First-principles data

N12-SX run on RhNiKCl6 (space group P312, #149) finished: magnetization M = 0.22 μ_B/atom
WC run on hexagonal Co3N, AFM, alternating (0001) planes finished: magnetization M = 0.00 μ_B/atom
PBEsol run on CaCu2Zn3O6 (space group P31m) finished: electronic density of states near the Fermi level (within about 0.4 eV) = 0.469 states/eV per atom, spin polarization ratio near the Fermi energy = -40.44 %, polycrystalline shear modulus in the Voigt-Reuss-Hill approximation = 20.78 GPa, E_Hill = 59.18 GPa, C11 = 161.8 GPa, C12 = 112.7 GPa
r2SCAN run on Cu2GaAlSe4 (space group Aem2) finished: ΔE vs. I-42m order = 27.07 meV/atom
GLLB-SC run on Ag3PS4 (space group Pmn21, #31) finished: directional harmonic mean hole mass ⟨1/mh*⟩⁻¹ = 0.969 m_e
PBEsol run on CuYSTe (space group P21/c, #14) finished: incompressibility = 74 GPa
PET-MAD-S 1.6 (machine-learned potential) run on MgRaSbH (space group P3m1, #156), in the RaMgAsH lattice finished: polycrystalline shear modulus in the Voigt-Reuss-Hill approximation = 22.12 GPa, E_Hill = 57.95 GPa, C11 = 96.72 GPa, C12 = 40.33 GPa, C13 = 37.62 GPa, C33 = 54.31 GPa
RS-DDH run on Rb2SeCl4Br2 (space group I4/mmm), on the lattice of Rb2SCl4Br2 finished: calculated minimum direct energy gap = 4.080 eV
PBEsol run on Sn3Ru4Mn (space group I4/mmm, #139) finished: average volume per atom = 15.4 Å^3/atom
PBEsol run on Hg5SSeTe3 (space group R3m, #160), +0.8% equibiaxial strain in (0001) finished: average volume per atom = 31.9 Å^3/atom
HSE06+D3 run on SnHfS4 (space group C2/m, #12), -3% equibiaxial strain in (100) finished: lattice parameter along the a axis = 13.71 Å, b-axis length = 3.513 Å, c-axis lattice parameter = 6.160 Å, mass density = 5.287 g cm⁻³, mean NN distance = 2.511 Å, minimum first-shell distance around Sn = 2.513 Å
RPA@PBEsol run on MnAgSe2 (space group R3m, #160) (remark: doubtful: it includes the strain energy of another functional's geometry) finished: E_f = -0.39 eV/atom